Calculated properties

formula, space group, system, method, remark, smallest-magnitude principal value of the ²⁹Si hyperfine tensor [MHz], ²⁹Si hyperfine parameter A_2 (principal values ordered by magnitude) [MHz], ²⁹Si A-tensor eigenvalue of greatest magnitude [MHz]
4H-silicon carbide, "P6₃mc, no. 186", "C-site Be, 4H polytype, charge -1, spin 1/2, on the quasi-cubic site of C, about Cs symmetry, nucleus: Si with 4 C at 1.86 to 1.90 Å, 4.81 Å from the atom with the most spin, mean of 2 alike", HSE, the isotropic part lacks core polarization, -6.52, -6.61, -9.58
diamond cubic silicon, -, "Rh interstitial, charge +1, spin 1, about Td symmetry, nucleus: Si with 4 Si at 2.36 Å, 6.08 Å from the atom with the most spin, mean of 24 alike", HSE, the isotropic part lacks core polarization, -0.08, -0.14, -1.40